DFT results

Within r²SCAN+D3(BJ)-ATM, C$_{18}$H$_{14}$O$_2$S$_2$ (space group P$\bar{1}$) (remark: doubtful) is found to have a hole mass (harmonic mean over directions) of 1.567 m_e.
L12 AuCu$_3$ was studied in rev-vdW-DF2 (remark: doubtful), where its mean Fermi velocity equals 8.436 10⁵ m/s.
Within DFT-PBEsol, HfFe$_2$Al (space group Fm$\bar{3}$m) (ε_[110] = -2%, uniaxial) is found to have a volume of 13 Å³ per atom.
Within r²SCAN-L, LiH$_3$O$_2$ (space group C2/m) ((001) in-plane biaxial strain of +1.5%, no out-of-plane cell relaxation) is found to have a theoretical smallest direct gap of 5.261 eV.
Within PET-OMat-S (machine-learned potential), β′-TiCu$_4$ (+3% equibiaxial strain in (001)) is found to have a volume of 13 Å³ per atom.
Sc$_4$In$_3$S (space group Cmmm) was studied in DFT-PBEsol, where its formation energy equals -0.7 eV per atom.
Within PET-OMat-S (machine-learned potential), PdNi$_2$AgIn$_2$ (space group Cmmm) is found to have a volume of 18 Å³ per atom.
Within PET-OMAD-S (machine-learned potential), LuPt$_7$ (space group Fm$\bar{3}$m) is found to have a volume of 16 Å³ per atom.
NiVO$_4$ (space group Imma) (-2.4% equibiaxial strain in (001)) was studied in GAM, where its magnetic moment equals 0.2 μB per atom.
Sr$_2$SnI$_6$ (space group R$\bar{3}$m) (at a pressure of 1 GPa) was studied in HSE06+D3, where its theoretical smallest direct gap equals 2.722 eV.
SbInF$_6$ (space group R$\bar{3}$) was studied in GAM (remark: doubtful: it relaxed to a cell whose proportions differ from the given one's by over 8%), where its formation energy equals -2.5 eV per atom.
LaAu6Si2 (space group P4/mmm) was studied in N12, where its volume equals 18 Å³ per atom.